First-principles data

SCAN gives Mn2LiNaCl6 (space group R3) (remark: doubtful: it includes the strain energy of another functional's geometry) an energy of mixing from NaMnCl3 and LiMnCl3 in the R-3 structure of 4.267 meV/atom.